First-principles data

crystal & case & functional & remark & infrared intensity (per cell, field normal to the surface) [km/mol] \\
\hline
hydroxylated α-cristobalite SiO$_2$(101) (single silanols, 4.9 OH/nm²) & band of the Si-O stretch of OH bonded to Si (2 modes per cell) at the reacting site before the step O-Ru(EtCp)* + N2H4 → O-Ru(NHNH2)* + EtCpH (earlier: Ru(EtCp)(dmpd) binds at O-H and loses dmpd as Hdmpd; dmpd = 2,4-dimethylpentadienyl), computational cell 1.6 nm² in area & rev-vdW-DF2 & not checked against measurements & 100 \\